DFT results

Compound; Space group; Method; Result
HfCo2SiB; I4mm; r²SCAN; volume 11.5 Å³/atom
monoclinic Y3LiNa2Se6; C2/m; r²SCAN; r2SCAN gap without the coupling 2.19 eV